Calculated properties

When the surface reaction CH3_ads → CH2_ads + H_ads on single-crystal Ru(10-15) is calculated with harmonic transition-state theory on RPBE//rev-vdW-DF2, the log10 of the forward rate constant in s⁻¹ (200 °C) is 7.1, the log10 of the forward rate constant in s⁻¹ (300 °C) is 8.1, the log10 of the forward rate constant in s⁻¹ (400 °C) is 8.8 and the log10 of the backward rate constant in s⁻¹ (300 °C, per site at unit coverages) is 7.9. When the reaction [C6H15O3Si]* + Ru(tmm)(CO)3 → [C6H15O3Si]Ru(tmm)(CO)2* + CO (Ru(tmm)(CO)3 = tricarbonyl(trimethylenemethane)ruthenium) at a full inhibitor layer of trimethoxy(propyl)silane (bound by Si(nPr)(OMe)3 → SiC6H15O3* + ½ H2; 1.8 per nm²) on bare Pt(111) (1.67 nm² cell) is calculated with r2SCAN+rVV10 (remark: not checked against measurements; an unconfirmed saddle), the transition-state energy (relative to the separated reactants) is 1.28 eV and the activation barrier (from the adsorbed state) is 1.87 eV. We ran ωB97X-D3(BJ) on gaseous TaCl2I⁻ (quartet, anion of: dichloroiodotantalum) and found that its harmonic wavenumber (mode 1 of 6 in ascending order) is 30 cm-1, its harmonic wavenumber (mode 2 of 6 in ascending order) is 50 cm-1, its harmonic wavenumber (mode 3 of 6 in ascending order) is 70 cm-1, its harmonic wavenumber (mode 4 of 6 in ascending order) is 183 cm-1, its harmonic wavenumber (mode 5 of 6 in ascending order) is 328 cm-1 and its harmonic wavenumber (mode 6 of 6 in ascending order) is 334 cm-1. We ran HSE06 on wz-Zn0.67Mg0.33O with In and compensating vacancies on 8.33% and 4.17% of the cation lattice sites, respectively (zero stress, one Zn26Mg16In4O48 special quasirandom structure (SQS), single-domain) (remark: not checked against measurements) and found that its piezoelectric constant e33 is 2.29 C/m², its piezoelectric constant e31 is -0.45 C/m², its piezoelectric constant e15 is -0.33 C/m² and its piezoelectric constant e31,f of a clamped film is -2.35 C/m². We ran PBEsol on r2SCAN geometries on an extra Na atom in amorphous WO3 (charge +1, Fermi level at mid-gap, mean over cells' lowest sites) (remark: not checked against measurements; a learned potential made the glass) and found that its solution energy (against bulk Na) is -4.23 eV and its solution energy (against a free Na atom) is -5.38 eV. We ran rev-vdW-DF2 on Mo/Si-terminated tetragonal MoSi2(110) with one Mo atom at 0.1 Å depth replaced by I (off-site relaxation of I) (remark: this method missed its lab check on pure metals; metastable, as the impurity lies lower away from the site) and found that its substitution energy (I taken from gaseous HI minus ½ H2, Mo returned to solid Mo) is 0.10 eV and its segregation energy (from the like site 4.6 Å deep, negative if this site is favored) is -7.48 eV. We ran HSE06 on r2SCAN geometries on an In atom (bonded to 6 O at 2.15 to 2.30 Å) in amorphous indium gallium zinc oxide with an atomic ratio of In:Ga:Zn = 3:1:2 (pristine, quenched model 3) (remark: such values missed their lab check, which had only other elements; a learned potential made the glass) and found that its quadrupole coupling C_Q of ¹¹⁵In is 158 MHz. We ran ωB97M-V//PBE0-D3(BJ) on the gas-phase reaction Ti(OEt)4 + H2O → Ti(OH)(OEt)3 + EtOH (remark: not checked against measurements) and found that its reaction enthalpy at 298 K is 8.2 kJ/mol, its Gibbs energy of reaction at 298 K and 1 bar is 3 kJ/mol, its Gibbs energy of reaction at 500 K and 1 bar is -4 kJ/mol and its Gibbs energy of reaction at 700 K and 1 bar is -11 kJ/mol.